DFT results

hybrid DFT (HSE06) run on C4H14Cl2N2OV (C2/c) finished: calculated smallest valence-to-conduction band separation at the same k-point = 4.36 eV
hybrid DFT (HSE06) run on ErPSe4 (P-1) (remark: 4f levels left out) finished: calculated smallest valence-to-conduction band separation at the same k-point = 2.03 eV
hybrid DFT (HSE06) run on PaPb2Cl8 (C2/m) finished: calculated smallest valence-to-conduction band separation at the same k-point = 2.95 eV
hybrid DFT (HSE06) run on dashkovaite (magnesium formate dihydrate) finished: calculated smallest valence-to-conduction band separation at the same k-point = 6.96 eV, calculated Eg (with SOC) = 6.94 eV
hybrid DFT (HSE06) run on Nd2BaO4 (Pnma) (remark: 4f levels left out) finished: calculated smallest valence-to-conduction band separation at the same k-point = 4.54 eV
hybrid DFT (HSE06) run on NpCs2Cl4F2 (C2/m) finished: calculated smallest valence-to-conduction band separation at the same k-point = 3.94 eV
hybrid DFT (HSE06) run on Mg2Rb2O3 (P21/c) finished: calculated smallest valence-to-conduction band separation at the same k-point = 4.59 eV, calculated Eg (with SOC) = 4.52 eV
hybrid DFT (HSE06) run on ordered In2Se0.5S2.5 (Pmmn) finished: calculated smallest valence-to-conduction band separation at the same k-point = 1.27 eV, calculated Eg (with SOC) = 1.27 eV
DFT (r2SCAN) run on NpPtPb2O6 (C2/m) finished: calculated smallest valence-to-conduction band separation at the same k-point = 0.99 eV, calculated Eg (with SOC) = 0.90 eV
DFT (r2SCAN) run on AlCoGd3S7 (P63) finished: calculated smallest valence-to-conduction band separation at the same k-point = 0.99 eV
hybrid DFT (HSE06) run on PuSrNa2Br8 (P2/m) finished: calculated smallest valence-to-conduction band separation at the same k-point = 1.37 eV
hybrid DFT (HSE06) run on BiSr3LiO6 (C2/c) finished: calculated smallest valence-to-conduction band separation at the same k-point = 3.93 eV, calculated Eg (with SOC) = 3.71 eV, calculated direct band gap with SOC = 3.96 eV
hybrid DFT (HSE06) run on CaBaGe (P4/nmm) finished: calculated smallest valence-to-conduction band separation at the same k-point = 0.46 eV, calculated Eg (with SOC) = 0.39 eV, calculated direct band gap with SOC = 0.39 eV
hybrid DFT (HSE06) run on C3H4LiN7O (P-1) finished: calculated smallest valence-to-conduction band separation at the same k-point = 5.75 eV, calculated Eg (with SOC) = 4.96 eV
hybrid DFT (HSE06) run on C28H22Cl2CuN6O2S2 (P-1) finished: calculated smallest valence-to-conduction band separation at the same k-point = 3.34 eV
hybrid DFT (HSE06) run on C14H16N4O3 (P-1) finished: calculated smallest valence-to-conduction band separation at the same k-point = 3.35 eV, calculated Eg (with SOC) = 3.34 eV
hybrid DFT (HSE06) run on Y2In3PuTe6 (C2/m) finished: calculated smallest valence-to-conduction band separation at the same k-point = 0.57 eV
hybrid DFT (HSE06) run on ZnRhF7 (Imma) finished: calculated smallest valence-to-conduction band separation at the same k-point = 2.13 eV
hybrid DFT (HSE06) run on trechmannite AgAsS2 finished: calculated smallest valence-to-conduction band separation at the same k-point = 2.49 eV, calculated Eg (with SOC) = 2.33 eV [observed: AgAsS2 (phase not stated): smallest direct gap = 2.14 eV (293 K, photoconductivity spectral maximum), band gap = 2.08 eV (295 K, indirect, polarization perpendicular to crystal axis, indirect absorption edge)]
r2SCAN+rVV10 run on Ca(OH)I·4H2O (P-1) finished: calculated smallest valence-to-conduction band separation at the same k-point = 3.77 eV, calculated Eg (with SOC) = 3.65 eV
hybrid DFT (HSE06) run on CrScI6 (P-31m) finished: calculated smallest valence-to-conduction band separation at the same k-point = 1.96 eV, calculated Eg (with SOC) = 1.72 eV
hybrid DFT (HSE06) run on C7H5AgN4 (P21/c) finished: calculated smallest valence-to-conduction band separation at the same k-point = 4.38 eV, calculated Eg (with SOC) = 4.18 eV
hybrid DFT (HSE06) run on LaZn3As3 (P63/mmc) finished: calculated smallest valence-to-conduction band separation at the same k-point = 1.24 eV, calculated Eg (with SOC) = 0.48 eV
hybrid DFT (HSE06) run on GdSeO4Cl (C2/m) finished: calculated smallest valence-to-conduction band separation at the same k-point = 4.62 eV